DFT results

| Formula | Symmetry | System | Method | Remark | Result |
|---|---|---|---|---|---|
| Ti3Ta5C4 | P3m1 | -1% uniaxial strain along [0001] | DFT (PBE) | - | ΔE vs. the undeformed cell 1.479 meV/atom; uniaxial stress σ (positive in tension) -3.687 GPa |
| h-boron nitride | - | (0001) plane strained biaxially by +0.75% | r2SCAN+rVV10 | - | ΔE vs. the undeformed cell 3.254 meV/atom; average in-plane stress (tensile positive) 8.175 GPa |
| tetragonal tungstia | P4/nmm, no. 129 | (110) plane strained biaxially by -4.5% | MACE-MPA-0 (machine-learned potential) | doubtful | ΔE vs. the undeformed cell 107.4 meV/atom; average in-plane stress (tensile positive) -31.38 GPa |
| trigonal ordered Ge0.75Si0.25 | P-3m1, no. 164 | (11-20) plane strained biaxially by +2% | GFN1-xTB (tight binding) | - | ΔE vs. the undeformed cell 7.815 meV/atom; average in-plane stress (tensile positive) 2.593 GPa |
| HfSnO4 | P-3m1 | -1% biaxial strain in the (0001) plane | PBE+D3(BJ) | - | ΔE vs. the undeformed cell 3.751 meV/atom; average in-plane stress (tensile positive) -4.170 GPa |
| chalcopyrite silver selenogallate | I-42d, no. 122 | (001) plane strained biaxially by +4.5% | DFT (PBEsol) | - | ΔE vs. the undeformed cell 15.24 meV/atom; average in-plane stress (tensile positive) 2.172 GPa |
| rutile magnesium difluoride | P4_2/mnm, no. 136 | (001) plane strained biaxially by -2% | DFT (PBE) | - | ΔE vs. the undeformed cell 5.909 meV/atom; average in-plane stress (tensile positive) -3.774 GPa |
| tetragonal intermetallic LiAu6Cd | P4/mmm, no. 123 | [110], [001] shear strain component = +1.5% | SevenNet-0 (machine-learned potential) | - | ΔE vs. the undeformed cell 0.058 meV/atom; shear stress component 0.071 GPa |
| CdSnO3 | R32 | -0.8% biaxial strain in the (11-20) plane | CHGNet 0.3.0 (machine-learned potential) | - | ΔE vs. the undeformed cell 0.586 meV/atom; average in-plane stress (tensile positive) -0.951 GPa |
| monoclinic W2MoGeSi5 | Cm, no. 8 | (100) plane strained biaxially by +2% | MACE-MPA-0 (machine-learned potential) | - | ΔE vs. the undeformed cell 18.94 meV/atom; average in-plane stress (tensile positive) 10.52 GPa |
| trigonal PtS2 (platinum disulphide) | P-3m1, no. 164 | +1.6% (0001) biaxial strain, out-of-plane dimension fixed | DFT-LDA | - | ΔE vs. the undeformed cell 7.879 meV/atom; average in-plane stress (tensile positive) 4.984 GPa |
| trigonal titanium tin selenide TiSnSe4 | P3m1, no. 156 | +1.5% [0001] uniaxial strain | DFT-LDA | - | ΔE vs. the undeformed cell 0.147 meV/atom; uniaxial stress σ (positive in tension) 0.393 GPa |
| Co2Ag | I4/mmm | -3.6% biaxial strain in the (001) plane | EAM (force field) | - | ΔE vs. the undeformed cell 15.38 meV/atom; average in-plane stress (tensile positive) -5.579 GPa |
| InScZnO4 | R3m | +1% biaxial strain in the (0001) plane | SevenNet-l3i5 (machine-learned potential) | - | ΔE vs. the undeformed cell 2.253 meV/atom; average in-plane stress (tensile positive) 2.708 GPa |
| trigonal ordered Cd0.5Hg0.5S | P3m1, no. 156 | (10-10) plane strained biaxially by +1.6% | Stillinger-Weber (force field) | - | ΔE vs. the undeformed cell 4.738 meV/atom; average in-plane stress (tensile positive) 1.890 GPa |
| cuprostibite (dicopper antimonide) | - | -1.5% [110] uniaxial strain | PET-OMAD-S (machine-learned potential) | - | ΔE vs. the undeformed cell 0.973 meV/atom; uniaxial stress σ (positive in tension) -1.357 GPa |
| trigonal In6SbAs5 | P3m1, no. 156 | -1% [0001] uniaxial strain | r2SCAN meta-GGA | - | ΔE vs. the undeformed cell 0.844 meV/atom; uniaxial stress σ (positive in tension) -0.901 GPa |
| rhombohedral Bi2Te2S | R-3m, no. 166 | (0001) plane strained biaxially by +1.6% | CHGNet 0.3.0+D3(BJ) (machine-learned potential) | - | ΔE vs. the undeformed cell 1.174 meV/atom; average in-plane stress (tensile positive) 0.383 GPa |
| rock-salt CsCl | Fm-3m | +1% uniaxial strain along [110] | PET-OMAD-S (machine-learned potential) | - | ΔE vs. the undeformed cell 0.138 meV/atom; uniaxial stress σ (positive in tension) 0.116 GPa |
| PtCu3Al8 | C222 | -3% biaxial strain in the (100) plane, other dimensions held | EAM (force field) | - | ΔE vs. the undeformed cell 15.53 meV/atom; average in-plane stress (tensile positive) -5.393 GPa |
| trigonal intermetallic MnFe2 | P-3m1, no. 164 | (10-10) plane strained biaxially by +0.75% | SevenNet-0 (machine-learned potential) | - | ΔE vs. the undeformed cell 0.497 meV/atom; average in-plane stress (tensile positive) 0.975 GPa |
| cubic perovskite CsCdF3 | Pm-3m | -0.8% biaxial strain in the (001) plane | DFT (PBE) | - | ΔE vs. the undeformed cell 1.188 meV/atom; average in-plane stress (tensile positive) -0.871 GPa |
| orthorhombic strontium aluminum arsenide Sr3AlAs3 | Cmce, no. 64 | -4.5% [100] uniaxial strain | PET-OMAD-S (machine-learned potential) | - | ΔE vs. the undeformed cell 14.15 meV/atom; uniaxial stress σ (positive in tension) -3.800 GPa |
| monoclinic aluminum tantalum niobium oxide Al2TaNbO8 | Cm, no. 8 | (010) plane strained biaxially by +2% | MACE-MPA-0 (machine-learned potential) | - | ΔE vs. the undeformed cell 8.959 meV/atom; average in-plane stress (tensile positive) 5.613 GPa |
| hexagonal La2O3 (lanthanum sesquioxide) | P6/mmm, no. 191 | (0001) plane strained biaxially by -1% | MACE-MPA-0 (machine-learned potential) | - | ΔE vs. the undeformed cell 2.406 meV/atom; average in-plane stress (tensile positive) -1.701 GPa |
| orthorhombic cadmium mercury telluride Cd2HgTe3 | C222, no. 21 | (001) plane strained biaxially by +2% | DFT (PBE) | - | ΔE vs. the undeformed cell 2.863 meV/atom; average in-plane stress (tensile positive) 0.667 GPa |
| tetragonal CdZn2S2Se | I-4m2, no. 119 | +1% [100] uniaxial strain | DFT (PBEsol) | - | ΔE vs. the undeformed cell 0.418 meV/atom; uniaxial stress σ (positive in tension) 0.711 GPa |
| zinc-blende SiGe | F-43m | -1% biaxial strain in the (001) plane | DFT (PBE) | - | ΔE vs. the undeformed cell 2.013 meV/atom; average in-plane stress (tensile positive) -1.486 GPa |
| MoPdGe | P-62m | -3% biaxial strain in the (10-10) plane | PET-OMat-S (machine-learned potential) | - | ΔE vs. the undeformed cell 19.96 meV/atom; average in-plane stress (tensile positive) -6.944 GPa |
| Bi2TeI | R-3m | -3.6% biaxial strain in the (0001) plane | PET-MAD-S 1.6+D3(BJ) (machine-learned potential) | - | ΔE vs. the undeformed cell 14.87 meV/atom; average in-plane stress (tensile positive) -1.824 GPa |
| BiSb3Se2Te4 | - | 2D form, ΔL/L0 = +1.6% along the in-plane direction orthogonal to a shortest lattice vector, other dimensions clamped | PET-OMAD-S (machine-learned potential) | - | ΔE vs. the undeformed cell 1.196 meV/atom; in-plane uniaxial stress (+ tensile, − compressive) 0.779 N/m |
| HfZrS2Se2 | - | sheet, +2% biaxial strain in its plane | DFT (PBEsol) | - | ΔE vs. the undeformed cell 7.783 meV/atom; average in-plane stress (tensile positive) 1.642 N/m |